With r2SCAN, we obtain for Ru substituting for Cu at the (211) twin boundary of θ-CuAl2 (2.71 solute atoms/nm²) (remark: may include another fault beside the boundary) a nearest-neighbor Ru-Al distance (shortest) of 2.46 Å, a nearest-neighbor Ru-Cu distance (shortest) of 2.53 Å and an expansion normal to the boundary relative to the clean boundary of 0.05 Å.